Simulation summary

harmonic transition-state theory on optB88-vdW//rev-vdW-DF2 gives the elementary step CCH2CH2CCCH2CHC* + * → CCH2CH2C* + CCH2CHC* on Ir(211) (remark: the same calculation in rev-vdW-DF2 missed its lab check on barriers) a log10 k_fwd (s⁻¹) at 200 °C of -2.0, a log10 k_fwd (s⁻¹) at 300 °C of 0.6, a log10 k_fwd (s⁻¹) at 400 °C of 2.4 and a log10 of the site-normalized backward rate constant in s⁻¹ at unit coverages, 300 °C of -2.4.

LAK on r2SCAN+rVV10 geometries predicts that 2H-phase MoSe2 (P63/mmc) with 2.08% P-for-Se substitution (dopant concentration 6.7×10²⁰ cm⁻³) (layered bulk crystal, periodic neutral dopants, pristine r2SCAN+rVV10 cell, no SOC) (remark: not checked against measurements) has a Fermi-surface band velocity as a fraction of the undoped band's, corrected for folding by the dopant superlattice of 0.96, a band-unfolding weight on the Fermi surface of 73 %, a P character of the band at the Fermi surface of 5.9 % and a host band weight on the substitution site before doping (at the Fermi surface) of 0.5 %.

r2SCAN with HSE06 band edges gives a B interstitial in WO3 [P21/c] (under the most favourable growth conditions for the dopant, Δμ_B = -2.89 eV relative to the elemental phase) (remark: a lower state may be missing; not checked against measurements) a defect formation energy ΔH_D,q (q = +3, E_F = E_V) of -7.59 eV and a ΔH_f (E_F = E_VBM + E_g/2) of -2.93 eV.

a mean-field microkinetic model on rev-vdW-DF2 (worse than guessing on published processes) predicts that thermal ALD of TaSi2 on Si-terminated TaSi2(10-12) from TaF5, then Si3H8 (doses: 10 Pa for 2 s then 100 Pa for 10 s, with 5 s purges) (remark: this model missed its lab check; some by-products' volatility is assumed; saturation is unsure, as dense layers rebuild the surface; self-limited growth) has a net GPC (Si, 200 °C) of 9.9 atoms/nm² and a net GPC (Ta, 200 °C) of 4.9 atoms/nm².

HSE06 on r2SCAN geometries gives an O atom (bonded to 2 In, 1 Ga and 1 Zn at 1.86 to 2.46 Å) in amorphous indium gallium zinc oxide with an atomic ratio of In:Ga:Zn = 2:1:1 (no defects, quench #7) (remark: such values missed their lab check; a learned potential made the glass) a ¹⁷O C_Q of -4.70 MHz.

r2SCAN+SOC predicts that ThCr2Si2-type ScCo2Si2 (remark: not checked against measurements) has a total Fermi surface area, summed over both spins of 21.1 Å⁻², a mean Fermi velocity v_F of 5.03 ×10⁵ m/s and a density of states at the Fermi level of 0.409 states/(eV atom).

r2SCAN+rVV10 gives a Pca2_1 HfO2 (111) slab in vacuum (5 cation layers) (polarization along the c axis, (1×2) surface cell, 1 O²⁻ added to the positive side and 1 removed from the negative side per 90 Å²) (remark: not checked against measurements) a surface stress along the 7.11 Å cell edge (tensile positive) of 5.85 N/m, a diagonal component of the surface stress tensor perpendicular to the 7.11 Å lattice vector (tension taken as positive) of 3.36 N/m and an absolute in-plane shear surface stress parallel to the 7.11 Å cell edge of 0.58 N/m.

optB88-vdW//rev-vdW-DF2 gives Ni4N [Pm-3m] (remark: not checked against measurements) a free energy of formation at 200 °C from solid nickel and N2 gas at 1 bar, with harmonic phonons of 0.101 eV/atom, a free energy of formation at 300 °C from solid nickel and N2 gas at 1 bar, with harmonic phonons of 0.111 eV/atom and a free energy of formation at 400 °C from solid nickel and N2 gas at 1 bar, with harmonic phonons of 0.120 eV/atom.

DFT-HSE06 gives Zn and Hf co-doped wurtzite Al0.67Sc0.33N (2.08% and 2.08% of cation sites, respectively) (zero pressure, one Al30Sc16HfZnN48 SQS, single-domain state) (remark: the same calculation in r2SCAN+rVV10 missed its lab check) a piezoelectric coefficient d33 of 24.9 pm/V, a piezoelectric coefficient d31 of -8.8 pm/V, a piezoelectric coefficient d15 of -2.2 pm/V and a thin-film piezoelectric coefficient d33,f along c, substrate-clamped of 13.13 pm/V.

r2SCAN+rVV10 predicts that the (0001) surface of β-Si3N4 bearing 6.0 NH2 and 6.0 NH per nm², after 6.0 NH2 per nm² were replaced by F (1.50 nm² supercell) has an average Bader charge on added F atoms coordinated to 1 Si of -0.88 e and a ⟨d(F–Si)⟩ for added F bonded to 1 Si of 1.594 angstrom.

r2SCAN+rVV10 predicts that tricarbonyl(1,3-cyclohexadiene)ruthenium adsorbed on amorphous SiO2 with 4.1 Si-CH3 per nm² (coverage 0.69 per nm², intact) (remark: not checked against measurements; one small patch, and a learned potential made the glass) has an energy of adsorption, negative when adsorption is favorable of -0.60 eV.

RPBE//rev-vdW-DF2 gives AlH(Me-amd)* → AlH* + Me-amd* over Ru(0001) (Me-amd: N,N'-dimethylacetamidinate) (remark: this method puts whole depositions too far uphill) a reaction energy at infinite separation of the adsorbed species of 1.27 eV.

optB88-vdW//rev-vdW-DF2 gives the reaction cyclo[CH(O)CH2CH2CHCHCH]* → chd* + O* on Rh(111) (chd: 1,3-cyclohexadiene) (remark: not checked against measurements) a reaction energy at infinite separation of the adsorbed species of -0.45 eV.

DFT-HSE06 predicts that N on O's site next to Si on In's site in bixbyite In2O3 [Ia-3] (charge +3, spin 1/2, on the In site with 6 O at a mean 2.19 Å, about C1 symmetry, nucleus: Si with 4 O at 1.73 to 1.82 Å and 1 N at 1.79 Å, part of the defect, 1.79 Å from the atom with the most spin) (remark: the isotropic part lacks core polarization) has an eigenvalue of A(²⁹Si) closest to zero of 32.9 MHz, a ²⁹Si A-tensor principal component of second-largest magnitude of 33.3 MHz and a largest-magnitude principal component of A(²⁹Si) of 33.6 MHz.

PBE0-D3(BJ)/SMD//B3LYP-D4 predicts that the ethylenediamine-assisted reaction Ge(SiH3)(OH)2-SiH3 + H2O (aq, Ge-Si cleavage, SiGe cluster model) (extra explicit waters: 3, etchant: 1 M, mechanism: associative) (remark: this method missed its lab check; in ωB97M-V/SMD it lies below a neighboring minimum, so is no barrier from that side) has a ΔG at 25 °C from the separated reactants to the first transition state (Ge–O bond formation with hydrogen transfer) of 35.5 kJ/mol.

CCSD(T)//ωB97X-D3(BJ) gives the loss of PH3 from ScCl3(PH3) to give ScCl3 in the gas phase (remark: not checked against measurements) a bond dissociation energy (BDE) at 0 K of 0.96 eV.

r2SCAN+rVV10 predicts that B(OEt)3 adsorbed on hydroxylated α-Al2O3(0001), with 15.3 bridging OH per nm² (coverage 0.73 per nm², intact) has a surface preparation energy (distortion to the adsorption geometry) of 0.03 eV, an adsorbate preparation energy of 0.07 eV, an interaction energy between the distorted adsorbate and distorted surface of -1.11 eV and a non-local dispersion part of the adsorption energy of -0.56 eV.

HSE06 on r2SCAN geometries gives an O atom (bonded to 1 In, 1 Ga and 1 Zn at 1.86 to 2.20 Å) in amorphous InGaZnO4 with a low mass density of 4.75 g cm⁻³ (no defects, quench #8) (remark: such values missed their lab check; a learned potential made the glass) a ¹⁷O C_Q of 4.67 MHz.

one-shot HSE06 on r2SCAN+rVV10 orbitals and geometries predicts that a Pca2_1 Hf0.5Zr0.5O2 (111) slab in vacuum (3 cation layers) (polar c axis, layer-by-layer Hf/Zr ordering, coverage of 4 H2O on each face with 1 H⁺ relocated from the positive to the negative face, both per 45 Å²) (remark: not checked against measurements) has a γ_surf (mean of both faces, relative to the crystal and free H2O at 0 K) of -0.19 J m-2, a formation energy relative to monoclinic P21/c bulk and gas-phase H2O at 0 K of -22.4 meV per cation, an E(parent bulk) − E(monoclinic P21/c bulk) of 66.1 meV per cation and a ΔE per cell for H2O uptake by the bare film (ΔE < 0 is favorable) of -8.072 eV.

DFT-r2SCAN gives one H sitting in an O vacancy of amorphous In-Ga oxide having In:Ga = 3:1 (H sitting 1.59 Å from the Ga it is bonded to, first O neighbour of H at 2.67 Å, defect in the +1 charge state) (remark: a learned potential made the glass; this method's wavenumbers just missed their lab check) a maximum harmonic vibrational wavenumber of H of 1772 1/cm and a Bader charge of H of -0.43 e.

harmonic transition-state theory on optB88-vdW//rev-vdW-DF2 predicts that the decomposition of adsorbed Mo((CH3)3CN)2 to adsorbed Mo((CH3)3CN) and adsorbed (CH3)3CN on the (110) surface of molybdenum (remark: the same calculation in rev-vdW-DF2 missed its lab check on barriers; a ligand is bound by another atom than usual; the saddle is mainly another motion than the bond's breaking) has a log10 k_fwd (s⁻¹) at 200 °C of 8.5, a log10 k_fwd (s⁻¹) at 300 °C of 9.4 and a log10 k_fwd (s⁻¹) at 400 °C of 10.0.

RPBE on r2SCAN geometries gives W-site Al in amorphous W50Si20N30 (arithmetic mean over sites) (remark: not checked against measurements; a learned potential made the glass) a substitutional formation energy referenced to bulk Al and bulk W of -0.30 eV.

transition-state theory on HSE06-D3(BJ)//r2SCAN+rVV10 gives tetrakis(dimethylamido)hafnium adsorbed on a full inhibitor layer of butylphosphonic acid (bound by BuPO3H2 + OH* → PC4H10O3* + H2O; 4.7 per nm²), less one molecule per cell, on a-Ta2O5 (4.7 OH/nm²) (lateral cell area 1.27 nm², under 10 Pa of gas) (remark: not checked against measurements; one patch of a glass that a learned potential made; the reference layer relaxed to a lower form; the slab has a lower form; with estimated vibrations) a base-10 logarithm of the equilibrium fractional coverage of the intact adsorbate at 250 °C, without reactions of -7.6.

DFT (LDA) gives Pca2₁ ZrO2 with 6.25% Ni on cation sites, compensated by vacancies on 3.12% of O sites (cell and ions relaxed to zero stress, single Zr30Ni2O62 SQS cell, single-domain state, 1 along the long axis, 3 along P measured from the fluorite phase) (remark: not checked against measurements; the gap is narrow, which makes responses unsure) a piezoelectric coefficient d33 of -1.9 pm/V, a piezoelectric coefficient d31 of 6.8 pm/V, a piezoelectric coefficient d32 of -5.0 pm/V, a piezoelectric coefficient d15 of 3.4 pm/V, a piezoelectric coefficient d24 of 15.8 pm/V and a thin-film piezoelectric coefficient d33,f along c, substrate-clamped of -1.74 pm/V.